According to HSE, a defect pair of a missing C atom and a P-on-C substitution in 4H-SiC (4H polytype, charge 0, spin 1/2, on the hexagonal site of C and the quasi-cubic site of C, about Cs symmetry, nucleus: C with 4 Si at 1.87 to 1.95 Å, 3.58 Å from the atom with the most spin, mean of 2 alike) (remark: this charge is never the stable one) has an A_iso(¹³C) of 22.6 MHz, a ¹³C anisotropic hyperfine parameter b (A∥ = a + 2b) of 3.19 MHz, a Voronoi spin population of the atom of 0.032 electrons, a l = 0 projected spin population in the atom's PAW sphere of 0.004 electrons and a p-projected spin magnetization within the atom's PAW sphere of 0.017 electrons.